First-principles data

[DD-RSH-CAM] ordered Ga0.25Al0.75P (space group P-43m), Ag_i, ordered alloy (remark: a lower state may be missing; this method missed its lab check): highest stable defect charge state = 1 e, minimum stable charge state = -1 e
[optB86b-vdW on r2SCAN geometries] B2Ti (space group P6/mmm), gold diffusion via vacancies, Ti-site substitutional–vacancy pair, vacancy also on the Ti site (remark: the same calculation in r2SCAN missed its lab check; may not be converged with the cell's size; an upper bound): Q at fixed vacancy concentration = 4.70 eV